Calculated properties

amorphous InGaZnO4 (cooled at 270 K/ps), Zn atom (with a share of the trapped electrons; neighbours O at 1.97, 2.13 and 2.17 Å; nearest metal In at 2.63 Å; 1.83 Å from the defect) at an O vacancy holding one H (charge -1; as H on metal; the missing O was bonded to 2 In, 1 Ga and 1 Zn; nearest metals Zn at 1.8 Å, In at 1.8 Å, Ga at 1.9 Å, In at 2.7 Å and Ga at 3.3 Å) by LAK on r2SCAN geometries (remark: such values missed their lab check; a learned potential made the glass; it may ionize in a larger cell; metals trap two of the electrons, and in HSE06 such forms are almost never as stable as charge +1; includes a lasting rearrangement of the glass) → quadrupole coupling C_Q of ⁶⁷Zn -17.4 MHz, field-gradient asymmetry η 0.49
amorphous oxide with a metal composition of In:Ga:Zn = 5:1:6, Zn atom (bonded to 5 O; 3.03 Å from the defect) at an O vacancy holding one H (charge -1; as H on metal; the missing O was bonded to 2 In and 2 Zn; nearest metals Zn at 1.8 Å, In at 2.0 Å, Zn at 2.3 Å, In at 2.7 Å and In at 3.7 Å) by HSE06 on r2SCAN geometries (remark: such values missed their lab check; a learned potential made the glass; it may ionize in a larger cell; metals trap two of the electrons, and in HSE06 such forms are almost never as stable as charge +1) → quadrupole coupling C_Q of ⁶⁷Zn 18.5 MHz
amorphous oxide with a metal composition of In:Ga:Zn = 2:1:2, Zn atom (bonded to 5 O at 1.91 to 2.34 Å), quenched, defect-free, sample ID 3 by DFT (r2SCAN) (remark: such values missed their lab check; a learned potential made the glass) → quadrupole coupling C_Q of ⁶⁷Zn -23.9 MHz, field-gradient asymmetry η 0.48
amorphous oxide with a metal composition of In:Ga:Zn = 1:1:4, Zn atom (bonded to 5 O at 2.00 to 2.12 Å), quenched, defect-free, sample ID 1 by DFT (r2SCAN) (remark: such values missed their lab check; a learned potential made the glass) → quadrupole coupling C_Q of ⁶⁷Zn 14.5 MHz, field-gradient asymmetry η 0.66